Calculated properties

With GGA-PBE, we obtain for the (10-10) surface of wurtzite aluminum nitride [P6_3mc] (slab thickness = 5.4 Å) an average nearest-neighbor distance of 1.802 Å, a film thickness measured between the outermost atomic centers of 3.518 Å and a shortest interatomic contact of 1.780 Å. Calculations on the (001) surface of C49 zirconium disilicide (slab thickness = 3.7 Å) with GGA-PBEsol yield an average nearest-neighbor distance of 2.485 Å, a film thickness measured between the outermost atomic centers of 2.061 Å and a shortest interatomic contact of 2.352 Å. Calculations on the (11-20) surface of GaBN2 [R3m] (4.3 Å film) with GGA-PBEsol yield an average nearest-neighbor distance of 1.587 Å, a film thickness measured between the outermost atomic centers of 3.218 Å and a shortest interatomic contact of 1.447 Å. With GGA-PBEsol, we obtain for the (10-10) surface of Al6SbAs5 [P31m] (12.2 Å film) an average nearest-neighbor distance of 2.454 Å, a film thickness measured between the outermost atomic centers of 10.68 Å and a shortest interatomic contact of 2.397 Å.